DFT results

Crystal  Symmetry  System  Method  Remark  Result
tetragonal MgCd4S3Te2(100)  I-4m2, #119  8.6 Å thin film  DFT-LDA  -  ionization potential (IP) 5.65 eV
monoclinic InGa5Al2P8  Pm, #6  -  M06-SX  -  theoretical maximum gap around the Fermi energy 2.151 eV; theoretical energy separation between the highest filled and lowest empty states 2.151 eV
orthorhombic LaGaO3  -  -  HSE  -  heat of formation -2.80 eV atom⁻¹
orthorhombic NbAsSe  Immm, #71  -  GGA-PBEsol  -  cell volume per atom 18.4 A^3/atom
monoclinic Al2TaNbO8  Cm, #8  neutral vacant oxygen site (Va_O) (site 7 of 8), 36-atom supercell, elemental reference states  MACE-MPA-0 (machine-learned potential)  -  formation energy 5.74 eV
W5S7Se3  -  tellurium dopant on a sulfur site (Te_S) (site 3 of 7) in a sheet, 1 in every 14 substituted  DFT-LDA  doubtful  electron affinity 3.87 eV
monoclinic AgBiW2O8  C2/m, #12  neutral vacant oxygen site (Va_O) (site 1 of 5), 24 atoms per supercell  GGA-PBEsol  -  maximum atomic displacement in the host lattice 1.354 Å
Zr2NbSe6  -  iodine dopant on a selenium site (I_Se) (next to 1 Nb and 2 Zr) in a sheet, 1 in every 18 substituted  r²SCAN  doubtful: the cells may differ in a second way, such as a distortion that only some of them made, so their differences needn't come from the stated change  electronic density of states near the Fermi level (within about 0.4 eV) 0.435 states/eV per atom
orthorhombic Cd3Zn5Se8  Pmm2, #25  neutral vacant zinc site (Va_Zn) (site 1 of 5), 32 atoms per supercell  HSE  -  theoretical maximum gap around the Fermi energy 1.664 eV; theoretical energy separation between the highest filled and lowest empty states 0.000 eV
monoclinic Pt2Pd8Bi(100)  C2/m, #12  20.7 Å thin film  optPBE-vdW  -  electron work function 5.35 eV
monoclinic TlInSe(100)  C2/m, #12  16.2 Å thin film  PET-OMat-S (machine-learned potential)  -  surface energy γ 0.13 J/m²
monoclinic YAu6Al  C2/m, #12  -  HSE  -  electronic density of states near the Fermi level (within about 0.2 eV) 0.236 states/eV per atom
monoclinic SrBiAs  C2/c, #15  barium dopant on a strontium site (Ba_Sr), 1 in every 10 substituted  r²SCAN  doubtful: the cells may differ in a second way, such as a distortion that only some of them made, so their differences needn't come from the stated change  substitution energy -0.22 eV
monoclinic VTeSe4  C2/m, #12  -  rVV10  without LO-TO splitting  highest phonon wavenumber at q = 0 (without LO–TO splitting) 237 1/cm
MgMn2SnO6  R3  neutral Sn-on-Mn antisite (site 1 of 2), 40-atom cell, from the pure elements  HSE  doubtful: it includes the strain energy of another functional's geometry  formation energy 0.23 eV
rhombohedral NaSr2InBr6  R3, #146  neutral vacant bromine site (Va_Br) (site 2 of 2), 30 atoms per supercell  rev-vdW-DF2  -  total spin moment per cell 1 Bohr magnetons; maximum spin magnetic moment on a single atom 0.163 Bohr magnetons
Ti3Ni3GeSi2  P-62m  (10-10) surface, 5.3 Å film  r²SCAN  -  electron work function 3.58 eV
monoclinic Cs2PuO2Cl4(001)  C2/m, #12  11.8 Å thin film  HSEsol  -  ionization potential (IP) 7.67 eV
ScCoGe  -  slab model of the (10-10) surface, ~11 Å thick, indexed on the ordered crystal's axes, outermost Sc replaced by Hf  HSE  doubtful  electron work function 4.06 eV
trigonal TaPt2S3Se3  P3m1, #156  neutral vacant platinum site (Va_Pt) (site 2 of 2), 36 atoms per supercell  r²SCAN+D3(BJ)  -  electronic density of states near the Fermi level (within about 0.4 eV) 0.270 states/eV per atom
cubic Ba2NbSnO6  Fm-3m, #225  -  TASK  -  theoretical band gap E_g 0.00 eV
monoclinic Nb3Mo2CrC6  C2/m, #12  -  PET-OMat-S (machine-learned potential)  -  Debye temperature (elastic) 673.1 K
trigonal Rh2Ga2Ge  P-3m1, #164  neutral hydrogen at an interstitial site (H_i), 30 atoms per supercell  HSE  -  electronic density of states near the Fermi level (within about 0.4 eV) 0.324 states/eV per atom
cubic Ca6Mg2O  Fm-3m, #225  -  GGA-PBEsol  -  lowest ω_opt(Γ) (< 0 if imaginary) 42.61 1/cm
monoclinic Mo2WMn6Si3  C2/m, #12  -  PET-OMat-S (machine-learned potential)  -  shear modulus (VRH average) 119.3 GPa; Hill-averaged Young's modulus 310.6 GPa; maximum zone-centre phonon frequency ω_max of the modelled cell 346.0 1/cm; energy of mixing ΔE_mix (reference states: WMn2Si and MoMn2Si, both in space group P4/mmm) 0.567 meV/atom; VRH Poisson's ratio 0.302; longitudinal wave velocity of the polycrystalline aggregate 6.837 km s⁻¹
monoclinic Pb3Ti2SnO9  Cm, #8  -  r²SCAN  -  heat of formation -2.25 eV atom⁻¹
NbVB  I4/mmm  -  rVV10+SOC  -  heat of formation -0.51 eV atom⁻¹
cubic Pd2AgSn  Fm-3m, #225  nickel dopant on a palladium site (Ni_Pd), 25% Ni-doped  r²SCAN  -  electronic density of states near the Fermi level (within about 0.4 eV) 0.437 states/eV per atom
rhombohedral TaVCrC2  R3m, #160  -  optPBE-vdW  -  theoretical band gap E_g 0.00 eV
hexagonal BaPd2Ge(11-20)  P6_3/mmc, #194  4.4 Å thin film  HSE  doubtful  theoretical lowest direct band-gap energy E_dir 0.373 eV
MgLaPtGe2  I-4m2  neutral La-on-Mg antisite, 25-atom cell  r²SCAN  -  average outward breathing displacement of the defect's nearest neighbours 0.214 Å; maximum atomic displacement in the host lattice 0.237 Å
NbFeP  Pnma  (010) surface, 5.3 Å film  GGA-PBEsol  -  electronic density of states near the Fermi level (within about 0.2 eV) 1.000 states/eV per atom; spin polarization around the Fermi energy -3.90 %; maximum spin magnetic moment on a single atom 1.130 Bohr magnetons